{"formula": "WSe2", "case": "recoiling Se atom, 2H polytype, bonded to 3 W, 168-atom cell at 0 K, at r2SCAN+rVV10's lattice, kicked about 3° off [11-20], 47° from pointing at a bonded neighbour, on a line that passes 0.2 Å from the Se atom 3.3 Å ahead, one trajectory after a recoil of 29.7 eV", "xc": "RPBE on r2SCAN geometries", "remark": "not checked against measurements", "total formation energy of the relaxed residual defects [eV]": 6.64}
{"formula": "tungsten sulfide WS2", "case": "primary knock-on sulfur atom, 2H polytype, bonded to 3 W, 150-atom supercell at 0 K, r2SCAN+rVV10 lattice, recoil along [-1 0.24 0.76 0.03], 38° off a bond direction, passing 0.9 Å from the S atom 3.0 Å ahead, single trajectory at 20.6 eV recoil", "xc": "PBEsol on r2SCAN geometries", "remark": "not checked against measurements", "total formation energy of the relaxed residual defects [eV]": 6.61}
{"formula": "Sb2Te3", "case": "primary knock-on tellurium atom, tetradymite, CN = 6 (Sb), 140-atom cell, T = 0 K, r2SCAN+rVV10 cell parameters, knock-on direction ≈3° off [0001] and 48° off the line to a bonded neighbour, straight path missing the Sb atom 2.1 Å ahead by 2.4 Å", "xc": "r2SCAN molecular dynamics", "remark": "not checked against measurements", "stored energy of the relaxed damage for a recoil energy of 10.9 eV [eV]": 3.60, "stored energy of the relaxed damage for a recoil energy of 11.9 eV [eV]": 4.32}
{"formula": "hafnium oxide HfO2", "case": "primary knock-on oxygen atom, monoclinic baddeleyite, a < b < c, β = 99°, bonded to 4 Hf, 192-atom supercell at 0 K, recoil about 3° off a bond axis, pointing away from that neighbour, 43° from pointing at a bonded neighbour, 129° from the c axis, impact parameter 0.9 Å to the O atom 3.7 Å ahead, single trajectory at 35.7 eV recoil energy", "xc": "HSE06 on r2SCAN geometries", "remark": "not checked against measurements", "total formation energy of the relaxed residual defects [eV]": 5.58}
{"formula": "hexagonal gallium nitride GaN", "sg": "No. 186", "case": "primary knock-on nitrogen atom, wurtzite, coordinated by 4 Ga, 192-atom supercell at 0 K, recoil direction about 3° from [11-20] and 38° from the direction to a bonded neighbor, impact parameter 0.2 Å with the N atom 3.2 Å ahead, single trajectory at a recoil energy of 15.7 eV", "xc": "DFT-r2SCAN", "remark": "not checked against measurements", "total formation energy of the relaxed residual defects [eV]": 7.48}
{"formula": "InGaAs2", "case": "recoiling In atom, CuAu-ordered zinc blende structure, bonded to 4 As, 144-atom cell at 0 K, kicked along [-0.48 -0.73 1], 14° from pointing at a bonded neighbour, on a line that passes 0.6 Å from the As atom 2.5 Å ahead, one trajectory after a recoil of 10.9 eV", "xc": "PBEsol on r2SCAN geometries", "remark": "not checked against measurements", "total formation energy of the relaxed residual defects [eV]": 4.42}
{"formula": "cubic aluminum antimonide AlSb", "sg": "No. 216", "case": "primary knock-on aluminum atom, one simulation of a primary knock-on atom with 4 bonds to antimony, 0 K cell of 144 atoms, launched with 24.8 eV roughly 3° off [-1-1-1] and 68° from head-on toward a bonded neighbor, launch line passing 2.3 Å from the antimony atom 4.6 Å ahead", "xc": "RPBE on r2SCAN geometries", "remark": "not checked against measurements; may depend on the cell's size, as an interstitial ended nearer an image of its vacancy; run without spin, though a magnetic state lies lower", "total formation energy of the relaxed residual defects [eV]": 3.85}
{"formula": "cubic indium phosphide InP", "sg": "No. 216", "case": "primary knock-on indium atom, 144-atom simulation box at 0 K, individual trajectory at recoil energy 15.7 eV, 4 bonded P neighbours, impulse along [0.27 -0.77 1] at 48° to the direction towards one of them, In atom 4.0 Å forward along the recoil axis and 1.0 Å off it", "xc": "PBEsol on r2SCAN geometries", "remark": "not checked against measurements", "total formation energy of the relaxed residual defects [eV]": 4.84}